Simulation summary

| crystal | space group | functional | bulk modulus [GPa] |
|---|---|---|---|
| Rb2NaAu3Bi2 | R3m | r2SCAN+rVV10 | 24 |